First-principles data

monoclinic Sr4Sb2O (space group P2_1/m); r2SCAN+rVV10; mean net atomic charge of Sr from Bader analysis 1.40 e; mean net atomic charge of Sb from Bader analysis -2.06 e; mean net atomic charge of O from Bader analysis -1.49 e
tetragonal ScMnRh6 (space group P4/mmm); r²SCAN; mean net atomic charge of Sc from Bader analysis 1.60 e; mean net atomic charge of Mn from Bader analysis 0.93 e; mean net atomic charge of Rh from Bader analysis -0.42 e
C32H30Fe2N4O2 (space group P-1); r2SCAN+rVV10; mean net atomic charge of N from Bader analysis -0.83 e; mean net atomic charge of H from Bader analysis 0.07 e; mean net atomic charge of Fe from Bader analysis 0.83 e; mean net atomic charge of C from Bader analysis 0.06 e; mean net atomic charge of O from Bader analysis -1.20 e
orthorhombic CrRh2Ir (space group Ama2); r²SCAN; mean net atomic charge of Cr from Bader analysis 1.06 e; mean net atomic charge of Rh from Bader analysis -0.27 e; mean net atomic charge of Ir from Bader analysis -0.52 e
RhPtGa3 (space group Immm); r²SCAN; mean net atomic charge of Rh from Bader analysis -0.86 e; mean net atomic charge of Pt from Bader analysis -1.00 e; mean net atomic charge of Ga from Bader analysis 0.62 e
rhombohedral W2Mn3Si (space group R-3m); r²SCAN; mean net atomic charge of W from Bader analysis 0.25 e; mean net atomic charge of Mn from Bader analysis 0.00 e; mean net atomic charge of Si from Bader analysis -0.50 e
LaScNi2 (space group Amm2); r²SCAN; mean net atomic charge of La from Bader analysis 1.09 e; mean net atomic charge of Sc from Bader analysis 1.45 e; mean net atomic charge of Ni from Bader analysis -1.27 e
La2Au9Zn3 (space group C222); r²SCAN; mean net atomic charge of La from Bader analysis 1.71 e; mean net atomic charge of Au from Bader analysis -0.56 e; mean net atomic charge of Zn from Bader analysis 0.54 e
tetragonal Ru2VGa (space group P4/mmm); r²SCAN; mean net atomic charge of Ru from Bader analysis -0.83 e; mean net atomic charge of V from Bader analysis 1.21 e; mean net atomic charge of Ga from Bader analysis 0.45 e
monoclinic CH4NaO7P2Sm (space group P2_1/c); r2SCAN+rVV10; mean net atomic charge of Na from Bader analysis 0.90 e; mean net atomic charge of Sm from Bader analysis 2.33 e; mean net atomic charge of H from Bader analysis 0.35 e; mean net atomic charge of C from Bader analysis -1.37 e; mean net atomic charge of P from Bader analysis 3.69 e; mean net atomic charge of O from Bader analysis -1.52 e
La2Ir3AuAs4 (space group P-4m2); r²SCAN; mean net atomic charge of La from Bader analysis 1.63 e; mean net atomic charge of Ir from Bader analysis -0.76 e; mean net atomic charge of Au from Bader analysis -0.45 e; mean net atomic charge of As from Bader analysis -0.14 e
orthorhombic Pt2FeGe (space group Fmmm); r²SCAN; mean net atomic charge of Pt from Bader analysis -0.61 e; mean net atomic charge of Fe from Bader analysis 0.69 e; mean net atomic charge of Ge from Bader analysis 0.53 e
KIn3I8 (space group C2/m); r2SCAN+rVV10; mean net atomic charge of K from Bader analysis 0.86 e; mean net atomic charge of In from Bader analysis 1.00 e; mean net atomic charge of I from Bader analysis -0.48 e
trigonal MgMn6Nb4O18 (space group P3); r2SCAN+U; mean net atomic charge of Mg from Bader analysis 1.76 e; mean net atomic charge of Mn from Bader analysis 1.65 e; mean net atomic charge of Nb from Bader analysis 2.80 e; mean net atomic charge of O from Bader analysis -1.27 e
cubic ScCoPdSn (space group F-43m); r²SCAN; mean net atomic charge of Sc from Bader analysis 1.53 e; mean net atomic charge of Co from Bader analysis -0.37 e; mean net atomic charge of Pd from Bader analysis -1.10 e; mean net atomic charge of Sn from Bader analysis -0.06 e
orthorhombic ScRhIn (space group Cmcm); r²SCAN; mean net atomic charge of Sc from Bader analysis 1.50 e; mean net atomic charge of Rh from Bader analysis -1.15 e; mean net atomic charge of In from Bader analysis -0.35 e